| Crystal | Symmetry | Case | Method | Result |
|---|---|---|---|---|
| MgZnW2O8 | P2 | +3% (001) biaxial strain | PET-OMAD-S (machine-learned potential) | E_strain 12.84 meV/atom; average in-plane normal stress (+ tensile, − compressive) 5.800 GPa |
| Ta6O13 | C2/m | +0.8% (001) biaxial strain | SevenNet-0 (machine-learned potential) | E_strain 1.482 meV/atom; average in-plane normal stress (+ tensile, − compressive) 2.110 GPa |
| rutile-type iron(II) fluoride | - | +2% uniaxial deformation along [100] | PET-OMat-S (machine-learned potential) | E_strain 0.753 meV/atom; uniaxial normal stress (compression negative) 0.967 GPa |
| InGa3Te4 | P3m1 | +4.5% (0001) biaxial strain | PBE+D3(BJ) | E_strain 26.52 meV/atom; average in-plane normal stress (+ tensile, − compressive) 2.858 GPa |